{"compound": "MgZnO2", "space_group": "P4/nmm", "system": "(100) surface, 7.5 Å film", "method": "SevenNet-0 (machine-learned potential)", "E_surf [J m⁻²]": 1.83}
{"compound": "Ag4 Al1 Au5 (1 1 0) surface", "space_group": "P4/mmm, no. 123", "system": "film thickness 4.2 Å", "method": "DFT-LDA", "remark": "doubtful: it includes the strain energy of another functional's geometry", "E_surf [J m⁻²]": 1.57}
{"compound": "C2 Hf1 Ta1 V1 (112̄0) surface", "space_group": "R3m, no. 160", "system": "film thickness 7.8 Å", "method": "DFT (PBEsol)", "E_surf [J m⁻²]": 3.33}
{"compound": "Rb3RhH6", "space_group": "Fm-3m", "system": "(110) surface, 6.1 Å film", "method": "PET-OMat-S+D3(BJ) (machine-learned potential)", "E_surf [J m⁻²]": 0.38}
{"compound": "Al3 Rh1 (0001) surface", "space_group": "P6₃/mmc, no. 194", "system": "film thickness 3.9 Å", "method": "rev-vdW-DF2", "remark": "doubtful: it includes the strain energy of another functional's geometry", "E_surf [J m⁻²]": 1.71}
{"compound": "Y6Al2O", "space_group": "Fm-3m", "system": "(111) surface, 5.5 Å film", "method": "MACE-MPA-0 (machine-learned potential)", "E_surf [J m⁻²]": 0.94}
{"compound": "Mg2 O8 P2 Sr1 (101̄1) surface", "space_group": "P3̄, no. 147", "system": "film thickness 11.8 Å", "method": "DFT (PBEsol)", "E_surf [J m⁻²]": 0.48}
{"compound": "CuMnBiSe3", "space_group": "P21/m", "system": "(010) surface, 5.9 Å film", "method": "r2SCAN+rVV10", "remark": "not the ground state; doubtful: it includes the strain energy of another functional's geometry", "E_surf [J m⁻²]": 0.62}